Simulation summary

Calculations on NaLiY2S4 (Imma) with r2SCAN meta-GGA yield an electron occupation of the 4d subshell per yttrium atom of 1.8, an electron occupation of the 3p subshell per sulfur atom of 4.9 and a DOS-weighted average of E − E_VBM over occupied S 3p states of -1.56 eV.